SrPbZr₂O₆ in No. 25, -2.4% uniaxial strain parallel to [010] by GGA-PBE (remark: doubtful) => hole mass (harmonic mean over directions) 1.964 m_e